DFT results

1. Bi2MnTe4 [R-3m]: r2SCAN+rVV10 density ρ 7.21 g/cm³, signed distance to the hull of all other phases (positive above) 6 meV atom⁻¹, cohesive energy of the solid 2.99 eV/atom